{"compound": "ZrO2", "space_group": "C2/m", "method": "DFT (r2SCAN)", "smallest separation between any zirconium atom and another atom [Å]": 1.928}